{"formula": "TlSO2Br", "sg": "Pmmn", "xc": "r2SCAN+rVV10", "hole mass (along a) [m_e]": 0.26, "hole mass (along c) [m_e]": 1.5, "hole mass (along b) [m_e]": 13}
{"formula": "LiBaCeSe3", "sg": "Cmcm, no. 63", "xc": "r2SCAN+rVV10", "hole mass (along a) [m_e]": 28}
{"formula": "Li2PbUSe4", "sg": "P2/m", "xc": "r²SCAN", "hole mass (along b) [m_e]": 0.74, "hole mass (along a) [m_e]": 20}
{"formula": "SrPb4Se5", "sg": "Immm", "xc": "r2SCAN+rVV10", "hole mass (along b) [m_e]": 0.18, "hole mass (along a) [m_e]": 0.24, "hole mass (along c) [m_e]": 0.43}
{"formula": "C6H14N2O10", "sg": "P-1, no. 2", "xc": "r2SCAN+rVV10", "hole mass (at 4° from c) [m_e]": 1.7, "hole mass (at 20° from the normal to the ac plane) [m_e]": 4.2, "hole mass (at 18° from the normal to the bc plane) [m_e]": 39}
{"formula": "BaNb2O3(PO4)2", "sg": "R-3m", "xc": "r²SCAN", "hole mass (in the ab plane) [m_e]": 2.2, "hole mass (along c) [m_e]": 2.1}
{"formula": "TlAsTeO6", "sg": "P312, no. 149", "xc": "r²SCAN", "hole mass (in the ab plane) [m_e]": 1.4, "hole mass (along c) [m_e]": 0.47}
{"formula": "C6H4Cl2CuN2", "sg": "P21/c", "xc": "r2SCAN+rVV10", "hole mass (along a) [m_e]": 1.4}
{"formula": "K7CaLu2B15O30", "sg": "R32, no. 155", "xc": "r²SCAN", "hole mass (in the ab plane) [m_e]": 4.3, "hole mass (along c) [m_e]": 4.6}
{"formula": "C19H15N3OS", "sg": "P2_1, no. 4", "xc": "r2SCAN+rVV10", "hole mass (at 18° from c) [m_e]": 6.7, "hole mass (along b) [m_e]": 17, "hole mass (at 18° from the normal to the bc plane) [m_e]": 24}
{"formula": "SrSO4", "sg": "Cmcm", "xc": "r²SCAN", "hole mass (along a) [m_e]": 2.9, "hole mass (along b) [m_e]": 5.1, "hole mass (along c) [m_e]": 15}
{"formula": "Rb2NdSmS4", "sg": "P2/m", "xc": "r2SCAN+rVV10", "hole mass (along a) [m_e]": 0.66, "hole mass (along b) [m_e]": 0.67, "hole mass (normal to the ab plane) [m_e]": 3.9}
{"formula": "La6CoBr10", "sg": "P-1, no. 2", "xc": "r2SCAN+rVV10", "hole mass (at 11° from [110]) [m_e]": 9.1, "hole mass (at 13° from [1−10]) [m_e]": 11, "hole mass (at 13° from the normal to the ab plane) [m_e]": 20}
{"formula": "Sr3InN3", "sg": "P63/m", "xc": "r²SCAN", "hole mass (in the ab plane) [m_e]": 6.8, "hole mass (along c) [m_e]": 0.54}
{"formula": "BiFePaO5", "sg": "C2/c, no. 15", "xc": "r2SCAN+U", "hole mass (at 15° from the normal to the ab plane) [m_e]": 7.6, "hole mass (along b) [m_e]": 10, "hole mass (at 15° from a) [m_e]": 30}
{"formula": "Pb4GeTe5", "sg": "I4", "xc": "r2SCAN+rVV10", "hole mass (in the ab plane) [m_e]": 0.16, "hole mass (along c) [m_e]": 0.49}